Simulation summary

Formula; Space group; Case; Functional; Remark; Result
SnSi3; P3m1; P substituting for Sn, 1 in 9; PBE0; doubtful; net spin magnetization integrated over the cell 1 Bohr magnetons
Ta₃NbN₄O₄; Cm, no. 8; C_N defect (next to 1 Nb and 1 Ta), 25% C; revTPSS; -; "net spin magnetization integrated over the cell 1 Bohr magnetons; largest atomic spin magnetic moment 0.276 Bohr magnetons"
α-BiB₃O₆; C2, no. 5; Fᵢ× defect, 30-atom cell; r2SCAN; doubtful: the moment doesn't fit the electron count, so bands are partly filled on this k-mesh; "net spin magnetization integrated over the cell 0.602 Bohr magnetons; largest atomic spin magnetic moment 0.217 Bohr magnetons"
YAl₂N₃; Cmc2₁, no. 36; Vac_N× defect (5-fold site), 36-atom cell; PBEsol; doubtful; "net spin magnetization integrated over the cell 0.333 Bohr magnetons; largest atomic spin magnetic moment 0.028 Bohr magnetons"
W₂Mo₂Se₇Te; P3m1, no. 156; Vac_Mo× defect (next to 6 Se), 36-atom cell; PBE+D3(BJ); doubtful: the moment doesn't fit the electron count, so bands are partly filled on this k-mesh; "net spin magnetization integrated over the cell 0.716 Bohr magnetons; largest atomic spin magnetic moment 0.085 Bohr magnetons"
CdHgZnS₃; P3m1, no. 156; Vac_Zn× defect, 24-atom cell; PBE; doubtful: the moment doesn't fit the electron count, so bands are partly filled on this k-mesh; "net spin magnetization integrated over the cell 0.999 Bohr magnetons; largest atomic spin magnetic moment 0.135 Bohr magnetons"
MnBi; P63/mmc; Sb substituting for Bi, 25% Sb; WC; -; "net spin magnetization integrated over the cell 11.98 Bohr magnetons; largest atomic spin magnetic moment 3.018 Bohr magnetons"
MgZn₅O₆; P3m1, no. 156; N_O defect (site 3 of 6), 5.56% N; PBE+D3; -; "net spin magnetization integrated over the cell 1 Bohr magnetons; largest atomic spin magnetic moment 0.671 Bohr magnetons"